According to RPBE//r2SCAN+rVV10, the reaction CCTBA → CO* + C11H10Co2O5* (dissociative adsorption) on adsorbate-free Pt(111) (1.07 nm² supercell) (remark: r2SCAN+rVV10 missed its lab check on barriers; its electronic state is in doubt) has an activation barrier from the adsorbed state of 0.27 eV, a ΔE_TS with reactants at infinite separation as reference of 0.42 eV, an E_a,rev of 0.50 eV and an overall energy barrier (largest rise from any state to a later one) of 0.42 eV.
According to RPBE//r2SCAN+rVV10, the reaction AsH3(g) + Cl* → AsH2* + HCl(g) (exchange with a surface group; the two bonds swap partners) at a surface Sn atom next to Ge on (2×1) phase of Cl-covered Ge(001) (2.56 nm² supercell) (remark: not checked against measurements) has an activation barrier from the adsorbed state of 1.07 eV, a ΔE_TS with reactants at infinite separation as reference of 1.46 eV, a ΔE‡_rev (adsorbed products) of 0.81 eV and an effective energy barrier including the desorption step (largest climb from any state to any later state) of 1.46 eV.